Simulation summary

crystal	system	functional	rise of the GeH (at 121.57 fs) [Å]	rise of the GeH (at 149.39 fs) [Å]	rise of the GeH (at 181.88 fs) [Å]
Ge(100)-2×1 fully covered by H-Ge-Ge-H dimers	recoil ejection of GeH from the surface, kick along the outward normal to the group GeH as a whole, which has 3 Ge-Ge bonds to the surface and whose Ge lies 1.45 Å below the highest atom, 1.28 nm² cell at 0 K, one trajectory after a recoil of 8.04 eV	r2SCAN molecular dynamics	3.51	4.01	4.51